{"compound": "Bi(OH)2F", "space_group": "Pmmn", "method": "r2SCAN+D4", "net spin moment [μB per atom]": 0.0}
{"compound": "scandium tantalum carbide Sc2TaC3", "space_group": "P-3m1, No. 164", "method": "DFT-r2SCAN", "remark": "the magnetic order is undecided", "net spin moment [μB per atom]": 0.0}
{"compound": "Ca2In2AlAs3Te", "space_group": "P63mc, No. 186", "method": "r2SCAN+rVV10", "net spin moment [μB per atom]": 0.0}
{"compound": "TlAg4Zn8Al3Te16", "space_group": "P-4m2, No. 115", "method": "HSEsol", "net spin moment [μB per atom]": 0.0}
{"compound": "Zr2Al4C5", "space_group": "R-3m", "method": "DFT-r2SCAN", "net spin moment [μB per atom]": 0.0}
{"compound": "gallium monoxide (GaO)", "space_group": "R-3, No. 148", "method": "DFT-r2SCAN", "net spin moment [μB per atom]": 0.0}
{"compound": "calcium tin ruthenium oxide Ca15Sn16RuO48", "space_group": "R3, No. 146", "method": "B3LYP", "net spin moment [μB per atom]": 0.0}
{"compound": "Y2ScNi2", "space_group": "R-3", "method": "DFT-r2SCAN", "net spin moment [μB per atom]": 0.0}